DFT results

At the r2SCAN+rVV10 level, a top Ga atom (originally bonded to 6 F) carrying 3 NMe2 (the surface has 3 F fewer) on GaF3(01-12) (6-fold coordinated site) (2.01 nm² cell) (remark: a state may be metastable) shows a Bader charge of the Ga atom of 1.81 e, a total Bader charge of the ligands of -1.09 e, an outward displacement of the Ga atom of 2.02 Å and a number of the Ga atom's remaining bonds to the surface of 0.
According to r2SCAN+rVV10, a top Ga atom (originally bonded to 3 O) carrying 3 Cl and 1 N2H4 (the surface has 3 H on its O atoms) on bare β-Ga2O3(010) (1.37 nm² cell) (remark: a state may be metastable; the surface is metastable, as it has a lower form) has a Bader charge of the Ga atom of 1.84 e, a total Bader charge of the ligands of -1.72 e, an outward displacement of the Ga atom of 1.88 Å, a length of the Ga atom's shortest bond to the surface of 1.90 Å and a number of the Ga atom's remaining bonds to the surface of 2.